First-principles data

BN (F-43m), interstitial Na
functional: r2SCAN
remark: this charge state isn't settled
nearest-neighbour distance dNN of Na (neighbour: B), charge -1: 1.81 angstrom